triclinic La2 Mg1 O12 Sr2 Ti3 in P1, no. 1
functional: GW (G0W0@r2SCAN)
quasiparticle renormalization factor Z at the VBM: 0.75
quasiparticle residue at the bottom of the conduction band: 0.75
calculated band-gap energy (incl. SOC): 4.13 eV

Hf2NiRuSb2 in I-42d
functional: GW (G0W0@r2SCAN)
quasiparticle renormalization factor Z at the VBM: 0.77
quasiparticle residue at the bottom of the conduction band: 0.74

laurite (RuS2)
functional: GW (G0W0@r2SCAN)
quasiparticle renormalization factor Z at the VBM: 0.74
quasiparticle residue at the bottom of the conduction band: 0.79